First-principles data

- KBiIrO6 in Imm2: r²SCAN E_f -0.96 eV/atom